Computed values

Task: estimate the HISS result for interstitial H near the a-HfO₂/a-SiO₂ interface (3.8 Å deep in the amorphous HfO₂ measured from interface #1, number of bonds: 1 to O for charge +1 e, 3 to Hf for charge -1 e) (remark: one site in one model; the same calculation in HSE06 missed its lab check).
Answer: +1/-1 trap level above the valence band edge of amorphous HfO₂ 4.58 eV

Q: What does HSE06 give for O vacancy near the amorphous HfO₂/amorphous Al₂O₃ interface (at a depth of 4.2 Å in amorphous Al₂O₃ from interface 2, 3-fold coordinated by Al) (remark: one site in one model; a metastable level; a nearby site is lower; a lower state of another sort isn't counted; a lower structure may be missing; this method missed its lab check)?
A: The +2/+1 trap level above the valence band edge of amorphous HfO₂ is 4.27 eV, the EC − Et (+2/+1, a-HfO₂) is 1.29 eV, the +2/+1 trap level above the valence band edge of amorphous Al₂O₃ is 4.19 eV and the EC − Et (+2/+1, a-Al₂O₃) is 1.25 eV.